First-principles data

According to G0W0@ωB97X-D3(BJ)//ωB97X-D3(BJ), gaseous SiFBrI (name: bromofluoroiodosilyl radical) (remark: not checked against measurements) has an electron binding energy of occupied level 7, numbered downward from the highest with degenerate levels taken together of 12.8 eV, an electron binding energy of occupied level 8, numbered downward from the highest with degenerate levels taken together of 14.9 eV, an electron binding energy of occupied level 9, numbered downward from the highest with degenerate levels taken together of 15.4 eV, an electron binding energy of occupied level 10, numbered downward from the highest with degenerate levels taken together of 16.4 eV, an electron binding energy of occupied level 11, numbered downward from the highest with degenerate levels taken together of 18.8 eV and an electron binding energy of occupied level 12, numbered downward from the highest with degenerate levels taken together of 21.9 eV.
According to G0W0@ωB97X-D3(BJ)//ωB97X-D3(BJ), gaseous SiF3(OCH2CF3) (name: trifluoro(2,2,2-trifluoroethoxy)silane) has an electron binding energy of occupied level 7, numbered downward from the highest with degenerate levels taken together of 17.2 eV, an electron binding energy of occupied level 8, numbered downward from the highest with degenerate levels taken together of 17.8 eV, an electron binding energy of occupied level 9, numbered downward from the highest with degenerate levels taken together of 18.7 eV, an electron binding energy of occupied level 10, numbered downward from the highest with degenerate levels taken together of 18.8 eV and an electron binding energy of occupied level 11, numbered downward from the highest with degenerate levels taken together of 19.9 eV.
At the G0W0@ωB97X-D3(BJ)//ωB97X-D3(BJ) level, gaseous Ge(OH)(iPr-amd) (name: (N,N'-diisopropylacetamidinato)(hydroxo)germanium) shows an electron binding energy of occupied level 7, numbered downward from the highest with degenerate levels taken together of 12.4 eV, an electron binding energy of occupied level 8, numbered downward from the highest with degenerate levels taken together of 12.6 eV, an electron binding energy of occupied level 9, numbered downward from the highest with degenerate levels taken together of 13.0 eV, an electron binding energy of occupied level 10, numbered downward from the highest with degenerate levels taken together of 13.6 eV, an electron binding energy of occupied level 11, numbered downward from the highest with degenerate levels taken together of 13.8 eV and an electron binding energy of occupied level 12, numbered downward from the highest with degenerate levels taken together of 13.8 eV.
According to G0W0@ωB97X-D3(BJ)//ωB97X-D3(BJ), gaseous Ge(SH)2 (name: bis(sulfanyl)germanium) has an electron binding energy of occupied level 7, numbered downward from the highest with degenerate levels taken together of 16.5 eV.
At the G0W0@ωB97X-D3(BJ)//ωB97X-D3(BJ) level, gaseous InMe(iPr) (name: isopropyl(methyl)indium) (remark: not checked against measurements) shows an electron binding energy of occupied level 7, numbered downward from the highest with degenerate levels taken together of 12.1 eV, an electron binding energy of occupied level 8, numbered downward from the highest with degenerate levels taken together of 13.6 eV, an electron binding energy of occupied level 9, numbered downward from the highest with degenerate levels taken together of 14.0 eV, an electron binding energy of occupied level 10, numbered downward from the highest with degenerate levels taken together of 15.0 eV, an electron binding energy of occupied level 11, numbered downward from the highest with degenerate levels taken together of 15.3 eV and an electron binding energy of occupied level 12, numbered downward from the highest with degenerate levels taken together of 18.7 eV.
At the G0W0@ωB97X-D3(BJ)//ωB97X-D3(BJ) level, gaseous ScCl2(NHMe) (name: dichloro(methylamido)scandium) (remark: not checked against measurements) shows an electron binding energy of occupied level 7, numbered downward from the highest with degenerate levels taken together of 12.7 eV, an electron binding energy of occupied level 8, numbered downward from the highest with degenerate levels taken together of 14.6 eV, an electron binding energy of occupied level 9, numbered downward from the highest with degenerate levels taken together of 15.3 eV, an electron binding energy of occupied level 10, numbered downward from the highest with degenerate levels taken together of 16.4 eV, an electron binding energy of occupied level 11, numbered downward from the highest with degenerate levels taken together of 21.9 eV and an electron binding energy of occupied level 12, numbered downward from the highest with degenerate levels taken together of 23.9 eV.
At the G0W0@ωB97X-D3(BJ)//ωB97X-D3(BJ) level, gaseous IrI (name: iridium monoiodide) (remark: not checked against measurements) shows an electron binding energy of occupied level 7, numbered downward from the highest with degenerate levels taken together of 9.9 eV, an electron binding energy of occupied level 8, numbered downward from the highest with degenerate levels taken together of 9.9 eV, an electron binding energy of occupied level 9, numbered downward from the highest with degenerate levels taken together of 10.5 eV, an electron binding energy of occupied level 10, numbered downward from the highest with degenerate levels taken together of 10.5 eV, an electron binding energy of occupied level 11, numbered downward from the highest with degenerate levels taken together of 11.1 eV and an electron binding energy of occupied level 12, numbered downward from the highest with degenerate levels taken together of 11.5 eV.
At the G0W0@ωB97X-D3(BJ)//ωB97X-D3(BJ) level, gaseous Ru(PF3)2 (name: bis(trifluorophosphine)ruthenium) (remark: not checked against measurements; a ground state's spin is unsure) shows an electron binding energy of occupied level 7, numbered downward from the highest with degenerate levels taken together of 13.5 eV, an electron binding energy of occupied level 8, numbered downward from the highest with degenerate levels taken together of 13.5 eV, an electron binding energy of occupied level 9, numbered downward from the highest with degenerate levels taken together of 15.4 eV, an electron binding energy of occupied level 10, numbered downward from the highest with degenerate levels taken together of 15.8 eV, an electron binding energy of occupied level 11, numbered downward from the highest with degenerate levels taken together of 17.0 eV and an electron binding energy of occupied level 12, numbered downward from the highest with degenerate levels taken together of 18.2 eV.
At the G0W0@ωB97X-D3(BJ)//ωB97X-D3(BJ) level, gaseous SiF3(NEt2) (name: (diethylamino)trifluorosilane) shows an electron binding energy of occupied level 7, numbered downward from the highest with degenerate levels taken together of 15.0 eV, an electron binding energy of occupied level 8, numbered downward from the highest with degenerate levels taken together of 15.1 eV, an electron binding energy of occupied level 9, numbered downward from the highest with degenerate levels taken together of 15.3 eV, an electron binding energy of occupied level 10, numbered downward from the highest with degenerate levels taken together of 15.6 eV, an electron binding energy of occupied level 11, numbered downward from the highest with degenerate levels taken together of 15.7 eV and an electron binding energy of occupied level 12, numbered downward from the highest with degenerate levels taken together of 16.4 eV.
At the G0W0@ωB97X-D3(BJ)//ωB97X-D3(BJ) level, gaseous CoH(CO)3 (name: tricarbonylhydridocobalt) (remark: not checked against measurements) shows an electron binding energy of occupied level 7, numbered downward from the highest with degenerate levels taken together of 15.2 eV, an electron binding energy of occupied level 8, numbered downward from the highest with degenerate levels taken together of 16.4 eV, an electron binding energy of occupied level 9, numbered downward from the highest with degenerate levels taken together of 17.0 eV, an electron binding energy of occupied level 10, numbered downward from the highest with degenerate levels taken together of 19.3 eV, an electron binding energy of occupied level 11, numbered downward from the highest with degenerate levels taken together of 19.7 eV and an electron binding energy of occupied level 12, numbered downward from the highest with degenerate levels taken together of 35.2 eV.
According to G0W0@ωB97X-D3(BJ)//ωB97X-D3(BJ), gaseous W(N2) (name: (dinitrogen)tungsten) (remark: not checked against measurements; a ground state's spin is unsure) has an electron binding energy of occupied level 7, numbered downward from the highest with degenerate levels taken together of 16.8 eV, an electron binding energy of occupied level 8, numbered downward from the highest with degenerate levels taken together of 20.5 eV, an electron binding energy of occupied level 9, numbered downward from the highest with degenerate levels taken together of 20.9 eV and an electron binding energy of occupied level 10, numbered downward from the highest with degenerate levels taken together of 34.8 eV.
At the G0W0@ωB97X-D3(BJ)//ωB97X-D3(BJ) level, gaseous CFClBrI (name: bromochlorofluoroiodomethane) shows an electron binding energy of occupied level 7, numbered downward from the highest with degenerate levels taken together of 14.3 eV, an electron binding energy of occupied level 8, numbered downward from the highest with degenerate levels taken together of 17.6 eV and an electron binding energy of occupied level 9, numbered downward from the highest with degenerate levels taken together of 18.0 eV.